DFT results

Within mBJ, ZnInGaSnN₄ in #6 is found to have an electron effective mass of 0.12 m0.
Within PET-MAD-S 1.6 (machine-learned potential), Pt₂AgAu in #10 (-1% biaxial strain in the (001) plane) is found to have a mean atomic volume of 16 A^3/atom.
Within PBEsol, LaCuGa₆ in #123 (on the lattice of LaAgGa6) is found to have a DOS near EF (about ±0.2 eV) of 0.246 states/eV per atom.
Within HSEsol, Sr₂ZnSi in #38 is found to have a calculated electronic band gap of 0.0 eV.